Compound & Symmetry & Functional & Result \\
\hline
RhPd & P4/mmm & r2SCAN+rVV10 & electronic density of states near the Fermi level (within about 0.2 eV) 1.622 states/eV per atom; average v$_F$ 3.653 10⁵ m/s \\
BaPtAu$_4$ & Cmmm & LAK & electronic density of states near the Fermi level (within about 0.2 eV) 0.274 states/eV per atom \\